Computed values

[r2SCAN+rVV10] wurtzite AlN with B on 8.33% of the cation sites, (0001) film at 0% biaxial strain, one quasi-random Al44B4N48 cell, uniform polarization reversal through the layered hexagonal structure (remark: this method missed its lab check; real films switch at far lower fields): intrinsic coercive field from max. dE/dP along the path, forward switching = 36.3 MV/cm, backward-switching intrinsic Ec, from the steepest gradient of the energy–polarization path = 36.6 MV/cm